With r²SCAN, we obtain for NbMoCr4 (F-43m) a reflectance dip wavelength of 400 nm and a dip reflectance of 56 %.
With r²SCAN, we obtain for Pd₂Si₃ (P6₃/mmc, #194) a reflectance dip wavelength of 520 nm and a dip reflectance of 42 %.
With r²SCAN, we obtain for CoBe (Pm-3m, #221) a reflectance dip wavelength of 670 nm and a dip reflectance of 50 %.
With r²SCAN, we obtain for LaScAl₄ (R-3m, #166) a reflectance dip wavelength of 460 nm and a dip reflectance of 55 %.